Simulation summary

A neutral missing aluminum atom (v_Al) in Y₂PtAl (P4/mmm) (supercell size: 32 atoms, reference: pure elements) was studied in DFT-HSE06 (remark: doubtful: it includes the strain energy of another functional's geometry), where its defect formation enthalpy ΔH_f equals 1.16 eV.
Within r2SCAN+D3(BJ), Ta₃ReS₆Se₂ (Cm) is found to have an electronic density of states near the Fermi level (within about 0.4 eV) of 0.339 states/eV per atom.
Within MACE-MPA-0 (machine-learned potential), Ti3Ni2AgAl15 (Cm) is found to have a speed of sound (shear waves, polycrystal) of 2.962 km/s and a Debye temperature from elastic constants of 395.1 K.
Within r2SCAN+rVV10, AlGa₅Te₆ (Cm) is found to have a ΔE_f of -0.42 eV per atom.
The neutral oxygen self-interstitial (Oᵢ) in Sr₂ScTiO₆ (C2/m) (30-atom supercell) was studied in DFT-r2SCAN (remark: doubtful), where its electronic density of states near the Fermi level (within about 0.4 eV) equals 0.388 states/eV per atom and its total magnetic moment per cell equals 0.770 μB.
Ti₂PdS₆ (P-1) was studied in rVV10, where its calculated E_g (direct) equals 0.458 eV.
A neutral missing zinc atom (v_Zn) in MnCoPtZn (F-43m) (32-atom supercell) was studied in r2SCAN+rVV10, where its electronic density of states near the Fermi level (within about 0.4 eV) equals 0.656 states/eV per atom, its spin polarization near E_F equals -39.89 %, its total magnetic moment per cell equals 41.91 μB and its highest spin magnetic moment among all atomic sites equals 3.865 μB.
Within DFT-HSE06, chlorine replacing oxygen (Cl_O) (next to 1 Ni) in NiBi₂O₆ (P4₂/mnm) (1/24 substitution) is found to have a total magnetic moment per cell of 8.006 μB and a highest spin magnetic moment among all atomic sites of 1.751 μB.